Calculated properties

Crystal; Space group; Theory; Result
SnIn2Pd4La; #166; DFT (r2SCAN); "Pd–In nearest-neighbor distance 2.69 Å; Pd–Sn nearest-neighbor distance 2.70 Å; La–Pd nearest-neighbor distance 3.21 Å"
ordered Sr2Ga0.5Al0.5; #123; DFT (r2SCAN); "stiffness matrix element C11 43.0 GPa; stiffness matrix element C12 10.7 GPa; stiffness matrix element C13 12.1 GPa; stiffness matrix element C33 31.2 GPa; stiffness matrix element C44 14.5 GPa; stiffness matrix element C66 19.3 GPa"
Ru2MoNb3; #65; DFT (r2SCAN); "bare plasma frequency ωpl 4.45 eV; Fermi-surface rms average of vF 4.38 ×10⁵ m/s; ρ0 × λ 12.5 ×10⁻¹⁶ Ω m²; smallest principal plasma frequency 3.32 eV; largest intraband plasma frequency 4.99 eV; ρλ along the most favorable axis 9.68 ×10⁻¹⁶ Ω m²"
Tm3PrS6; #11; DFT (r2SCAN); "mean Bader atomic volume of praseodymium 19.2 Å³; mean Bader atomic volume of thulium 14.4 Å³; mean Bader atomic volume of sulfur 28.0 Å³"
K2LiGa3F12; R-3m; DFT (r2SCAN); "energy above the convex hull 27 meV per atom; E_coh per atom 4.24 eV/atom; crystallographic density Dx 3.38 g/cm3"
Mn3Si3O10; C2/c; hybrid DFT (HSE06); theoretical smallest valence-to-conduction band separation at the same k-point 3.10 eV
TcAg2NaF8; #10; r2SCAN+rVV10; "me*[010] 0.97 m_0; effective electron mass m*e (∥ [101]) 8.7 m_0"
ZnBa2H6; #225; DFT (r2SCAN); energy separation ΔE to the next valence band 1.78 eV